isolated system of one neutral argon atom and one neutral xenon atom, zero of energy at infinitely separated atoms, lowest electronic state obtained by scalar-relativistic LDA (remark: the same calculation in r2SCAN missed its lab check on noble gases' repulsion below 80 eV) → interaction potential at an internuclear distance of 3.25 Å 0.028 eV, interaction potential at an internuclear distance of 3.5 Å -0.025 eV, interaction potential at an internuclear distance of 3.75 Å -0.035 eV
isolated system of one neutral fluorine atom and one neutral cobalt atom, zero of energy at infinitely separated atoms, lowest electronic state obtained by scalar-relativistic r²SCAN (remark: not checked against measurements) → interaction potential at an internuclear distance of 0.125 Å 11665.5 eV, interaction potential at an internuclear distance of 0.15 Å 8420.0 eV, interaction potential at an internuclear distance of 0.2 Å 4771.8 eV, interaction potential at an internuclear distance of 0.25 Å 2964.8 eV, interaction potential at an internuclear distance of 0.3 Å 1982.5 eV, interaction potential at an internuclear distance of 0.35 Å 1384.2 eV
isolated system of one neutral iron atom and one neutral lead atom, zero of energy at infinitely separated atoms, lowest electronic state obtained by scalar-relativistic r²SCAN (remark: not checked against measurements) → interaction potential at an internuclear distance of 0.8 Å 474.9 eV, interaction potential at an internuclear distance of 0.9 Å 295.0 eV
isolated system of one neutral boron atom and one neutral technetium atom, zero of energy at infinitely separated atoms, lowest electronic state obtained by scalar-relativistic ωB97M-V (remark: not checked against measurements) → interaction potential at an internuclear distance of 0.125 Å 9915.8 eV, interaction potential at an internuclear distance of 0.15 Å 7166.4 eV, interaction potential at an internuclear distance of 0.2 Å 4204.6 eV, interaction potential at an internuclear distance of 0.25 Å 2721.3 eV, interaction potential at an internuclear distance of 0.3 Å 1815.9 eV, interaction potential at an internuclear distance of 0.35 Å 1239.3 eV
isolated system of one neutral chromium atom and one neutral barium atom, zero of energy at infinitely separated atoms, lowest electronic state obtained by scalar-relativistic Hartree-Fock (remark: not checked against measurements) → interaction potential at an internuclear distance of 0.3 Å 8330.6 eV, interaction potential at an internuclear distance of 0.35 Å 5637.9 eV, interaction potential at an internuclear distance of 0.4 Å 3976.9 eV, interaction potential at an internuclear distance of 0.45 Å 2859.3 eV, interaction potential at an internuclear distance of 0.5 Å 2054.9 eV, interaction potential at an internuclear distance of 0.6 Å 1111.8 eV
an isolated pair of neutral Be and N atoms, lowest electronic state found, relative to the separate atoms by scalar-relativistic CCSD(T) (remark: not checked against measurements) → interaction potential at an internuclear distance of 1.2 Å 0.511 eV, interaction potential at an internuclear distance of 1.3 Å -0.417 eV
an isolated pair of neutral Sc and Ir atoms, lowest electronic state found, relative to the separate atoms by scalar-relativistic ωB97M-V (remark: not checked against measurements) → interaction potential at an internuclear distance of 0.7 Å 668.6 eV, interaction potential at an internuclear distance of 0.8 Å 384.0 eV, interaction potential at an internuclear distance of 0.9 Å 225.0 eV
isolated system of one neutral lithium atom and one neutral chlorine atom, zero of energy at infinitely separated atoms, lowest electronic state obtained by scalar-relativistic CCSD(T) (remark: not checked against measurements) → interaction potential at an internuclear distance of 0.4 Å 306.5 eV, interaction potential at an internuclear distance of 0.45 Å 224.1 eV, interaction potential at an internuclear distance of 0.5 Å 166.5 eV, interaction potential at an internuclear distance of 0.6 Å 97.08 eV, interaction potential at an internuclear distance of 0.7 Å 61.33 eV, interaction potential at an internuclear distance of 0.8 Å 41.68 eV
isolated system of one neutral iron atom and one neutral iridium atom, zero of energy at infinitely separated atoms, lowest electronic state obtained by scalar-relativistic ωB97M-V (remark: not checked against measurements) → interaction potential at an internuclear distance of 0.3 Å 10919.2 eV, interaction potential at an internuclear distance of 0.35 Å 7222.0 eV, interaction potential at an internuclear distance of 0.4 Å 4883.4 eV, interaction potential at an internuclear distance of 0.45 Å 3412.7 eV, interaction potential at an internuclear distance of 0.5 Å 2451.8 eV, interaction potential at an internuclear distance of 0.6 Å 1322.0 eV
an isolated pair of neutral P and Au atoms, lowest electronic state found, relative to the separate atoms by scalar-relativistic LDA (remark: not checked against measurements) → interaction potential at an internuclear distance of 0.25 Å 10929.8 eV, interaction potential at an internuclear distance of 0.3 Å 6992.7 eV, interaction potential at an internuclear distance of 0.35 Å 4699.1 eV, interaction potential at an internuclear distance of 0.4 Å 3265.6 eV, interaction potential at an internuclear distance of 0.45 Å 2315.1 eV, interaction potential at an internuclear distance of 0.5 Å 1672.8 eV
isolated system of one neutral phosphorus atom and one neutral arsenic atom, zero of energy at infinitely separated atoms, lowest electronic state obtained by scalar-relativistic r²SCAN (remark: not checked against measurements) → interaction potential at an internuclear distance of 1.8 Å -3.515 eV, interaction potential at an internuclear distance of 2 Å -4.287 eV
isolated system of one neutral hydrogen atom and one neutral selenium atom, zero of energy at infinitely separated atoms, lowest electronic state obtained by scalar-relativistic LDA (remark: not checked against measurements) → interaction potential at an internuclear distance of 1.2 Å -2.650 eV